Calculations on amorphous Ta₃₉Al₁₄N₄₇ with one added Pd atom (largest interstitial voids as initial sites, relaxed, arithmetic mean over sites) with PBEsol on r²SCAN geometries (remark: not checked against measurements; a learned potential made the glass) yield a solution energy (against bulk Pd) of 0.78 eV.